Compound; Symmetry; Method; Result
triclinic As3Cu4O12Pb; P-1, #2; r2SCAN meta-GGA; "elastic tensor component C24 10.9 GPa; elastic tensor component C25 -7.3 GPa; elastic tensor component C26 -2.9 GPa; elastic tensor component C34 1.3 GPa; elastic tensor component C35 -20.6 GPa; elastic tensor component C36 -5.6 GPa"
CoFeV4O12; P1; r2SCAN+U; bulk elastic modulus 63 GPa